K₆Na₆Pt₆SbTe₁₁ in #8 by r2SCAN+rVV10 → calculated HOMO-LUMO gap 0.341 eV
wurtz-stannite Ag₂CdSiS₄, Pd(Cd) center, on 1 of 4 sublattice sites by DD-PBE0 → calculated HOMO-LUMO gap 1.096 eV
Ga3AlTeSe3 in P3m1, Sb substituting for Te (next to 3 Al), 1 in 6 by HSE06+D3(BJ) → calculated HOMO-LUMO gap 0.000 eV
TeS in #1, Br(S) center (site 1 of 3), dopant: Br, 16.7% by PBEsol+D3(BJ) → calculated HOMO-LUMO gap 0.000 eV
gallium selenide (GaSe) in #187, Ir(Ga) center (site 1 of 2), on 1 of 16 sublattice sites by HSE06 hybrid DFT → calculated HOMO-LUMO gap 0.000 eV
CdHg3S3Se in R3m, Bi substituting for Hg (next to 1 S and 3 Se), 1 in 12 by r2SCAN meta-GGA → calculated HOMO-LUMO gap 0.000 eV
In₇AlP₂Sb₆ in #6, Hf(In) center (site 3 of 7), on 1 of 14 sublattice sites by AM05 → calculated HOMO-LUMO gap 0.000 eV
Cd₇HgS₆Te₂ in #156, neutral V(S) center (site 6 of 6), 48-atom simulation cell by DFT (PBEsol) → calculated HOMO-LUMO gap 0.000 eV